DFT results

| Formula | Symmetry | Theory | Remark | Energy of mixing from Ba4SbTe2Cl and Ca4SbTe2Cl in the I4/mmm structure [meV/atom] |
|---|---|---|---|---|
| Ba2Ca2SbTe2Cl | #139 | hybrid DFT (HSE06) | doubtful: the cell and its end members may not have kept one structure | 47.71 |